When Ba2RuNbO6 (P4/mmm) (+2.4% biaxial strain in the (110) plane) is calculated with PBE (remark: doubtful), the degree of spin polarisation around E$_F$ is -34.83 % and the largest local spin magnetic moment μ$_{spin}$ is 1.028 μ_B.

We ran vdW-DF-C09 on CaCu5-type LaNi$_5$ (P6/mmm) (remark: doubtful: the smearing may have much effect on the result) and found that its degree of spin polarisation around E$_F$ is -7.83 % and its largest local spin magnetic moment μ$_{spin}$ is 0.164 μ_B.

When Cr$_4$MoN$_5$ (R$\bar{3}$m) is calculated with r2SCAN, the degree of spin polarisation around E$_F$ is 16.38 % and the largest local spin magnetic moment μ$_{spin}$ is 2.852 μ_B.

We ran PW91 on Sr2RuNbO6 (P4/mmm) (+2% uniaxial strain along [110], other dimensions held) (remark: doubtful) and found that its degree of spin polarisation around E$_F$ is -52.12 %.

When Cu$_2$CdSnO$_4$ (P$\bar{3}$m1) is calculated with LDA, the degree of spin polarisation around E$_F$ is -23.38 % and the largest local spin magnetic moment μ$_{spin}$ is 0.142 μ_B.

When NiPd (Pm$\bar{3}$m) (1.5 GPa) is calculated with PBEsol (remark: doubtful), the degree of spin polarisation around E$_F$ is -47.70 %.

We ran PBEsol on ReMnPt$_4$Ga$_2$ (R$\bar{3}$m) and found that its degree of spin polarisation around E$_F$ is -8.16 % and its largest local spin magnetic moment μ$_{spin}$ is 3.622 μ_B.

When BiMnO$_3$ (R3c) is calculated with rev-vdW-DF2, the degree of spin polarisation around E$_F$ is 97.39 %, the largest local spin magnetic moment μ$_{spin}$ is 3.638 μ_B and the relative total energy (R3m phase taken as zero) is -30.21 meV per atom. In the lab, BiMnO3 (monoclinic perovskite, C2) shows an ordered moment of 3.2 μB (for Mn, 20 K, neutron powder diffraction).

We ran vdW-DF-cx on Sr$_2$RuZrO$_6$ (P4/mmm) (8 GPa) (remark: doubtful) and found that its degree of spin polarisation around E$_F$ is 3.27 % and its largest local spin magnetic moment μ$_{spin}$ is 0.162 μ_B.